First-principles data

MS2 run on FeTe, free-standing 2D crystal finished: net magnetic moment = 0.96 μB/atom
DFT-PBEsol run on HfCrN2 in P-3m1 finished: net magnetic moment = 0.60 μB/atom